DFT results

crystal  case  method  remark  Cl–B bond length [angstrom]  H···A hydrogen-bond length (accepted from O) [angstrom]  Δz above the uppermost heavy atom of the adsorbate-free surface [angstrom]
α-cristobalite SiO2(101) surface with 4.9 single silanol groups per nm²  Cl atom (in BCl; bonded to B; accepting an H bond from O) of the adsorbed product of the step O-H* + O-BCl2* → (O)2BCl* + HCl (earlier: BCl3 binds at O-H and loses Cl as HCl), surface concentration Γ = 0.61 nm⁻²  r²SCAN+rVV10  the product may have lower forms  1.79  2.52  1.9